Calculated properties

[DFT-LDA] (11-20) ordered Sn0.5Ge0.5 surface (R-3m, no. 166), 6.5 Å slab, dangling bonds saturated with H: valence band maximum below the vacuum level = 4.8 eV
[GGA-PBEsol] (001) In2PtSr surface (Cmcm, no. 63), d_slab = 3.9 Å: average nearest-neighbor distance = 2.824 Å, film thickness (nucleus to nucleus) = 3.058 Å, minimum atomic pair distance r_min = 2.772 Å
[GGA-PBEsol] ZrS2 (P21/c), (010) surface, 9.5 Å film: average nearest-neighbor distance = 2.453 Å, film thickness (nucleus to nucleus) = 8.219 Å, minimum atomic pair distance r_min = 2.339 Å
[GGA-PBE] Hf3ZrSn4Se16, sheet: vacuum work function = 5.8 eV
[GGA-PBEsol] RuAg2 (Fm-3m), (111) surface, 14.4 Å film (remark: doubtful: it includes the strain energy of another functional's geometry): γ_surf = 1.0 J/m2
[PBE+D3(BJ)] (11-20) Al3NP2 surface (P3m1, no. 156), d_slab = 3.6 Å: CBM depth below vacuum = 4.1 eV
[r2SCAN+rVV10] ordered Sb2Se0.5Te2.5 (C2/m, no. 12), neutral antimony self-interstitial, supercell of 30 atoms: theoretical electronic gap between occupied and empty levels = 0.000 eV
[RPBE] L10 PdNi (P4/mmm), (110) surface, 11.3 Å film: γ_surf = 1.5 J/m2
[r2SCAN+D4] (010) Cd3SeTe2 surface (Imm2, no. 44), d_slab = 20.6 Å: valence band maximum below the vacuum level = 5.6 eV
[GGA-PBEsol] VRbCl3 (P63/mmc, no. 194): maximum local spin moment = 2.491 μB [experimental value: ordered moment 2.3 μB (for V, extrapolated to 0 K)]
[GGA-PBEsol] NbTiZrN3 (C2, no. 5): volume per atom = 11 A^3/atom
[GGA-PBE] PtK3O2 (P42/mnm, no. 136): unit cell dimension a = 6.272 Å, unit-cell parameter c = 7.131 Å, density = 4.077 g/cm³, average nearest-neighbor distance = 2.339 Å, minimum atomic pair distance r_min = 1.942 Å
[GGA-PBEsol] MnCd2S3 (P3m1, no. 156), indium dopant on a cadmium site (site 2 of 2), 25% In substitution (remark: not the ground state; doubtful: the moment doesn't fit the electron count, so bands are partly filled on this k-mesh): net spin magnetization integrated over the cell = 9.286 μB, maximum local spin moment = 4.241 μB
[DFT-LDA] Ta3CN2 (Cm, no. 8), phosphorus dopant on a nitrogen site (site 1 of 2), substitution level 1/12: mean density of states in a window of roughly ±0.4 eV centred on EF = 0.416 states/eV per atom
[GGA-PBEsol] CoFeSc2O6 (R3, no. 146): density = 4.863 g/cm³, average nearest-neighbor distance = 1.944 Å, unit cell dimension a = 5.120 Å, average nearest-neighbor distance around Sc (CN = 6) = 2.110 Å
[PET-OMat-S+D3(BJ) (machine-learned potential)] GaInSe3 (R3m, no. 160): volume per atom = 25 A^3/atom